Calculated properties

1. Mo, (001) film, about 11 Å thick, with Ta for the outermost Mo: PBEsol avg. NN distance rNN 2.692 Å, vertical distance between the top and bottom atoms 9.296 Å, substituent–host nearest-neighbor distance in the film 2.680 Å
2. rock salt hafnium(IV) carbide(001), film thickness 9.3 Å: PBEsol avg. NN distance rNN 2.257 Å, z_max − z_min of the slab's atomic positions 6.933 Å, smallest interatomic separation 2.214 Å
3. GeSnSSe(11-20) (R3m), film thickness 4.0 Å: PBEsol avg. NN distance rNN 2.514 Å, z_max − z_min of the slab's atomic positions 2.110 Å, smallest interatomic separation 2.423 Å
4. Ga3SeS2 (C2/m), sheet, N = 2 layers: PBE+D3(BJ) avg. NN distance rNN 2.368 Å, vertical distance between the top and bottom atoms 12.73 Å, average spacing between adjacent layers 7.804 Å
5. 1T-SnSSe, sheet, N = 2 layers: r2SCAN+D3(BJ) avg. NN distance rNN 2.627 Å, vertical distance between the top and bottom atoms 9.143 Å, average spacing between adjacent layers 6.103 Å
6. Li3Ag(110) (Fm-3m), film thickness 6.8 Å: PBEsol avg. NN distance rNN 2.685 Å, z_max − z_min of the slab's atomic positions 4.632 Å, smallest interatomic separation 2.608 Å
7. alpha-sodium azide(100), film thickness 8.9 Å: PBEsol avg. NN distance rNN 1.496 Å, z_max − z_min of the slab's atomic positions 6.673 Å, smallest interatomic separation 1.177 Å
8. WMo3 (P4/mmm), (110) surface, 9.0 Å film: PBE avg. NN distance rNN 2.667 Å, z_max − z_min of the slab's atomic positions 6.581 Å, smallest interatomic separation 2.655 Å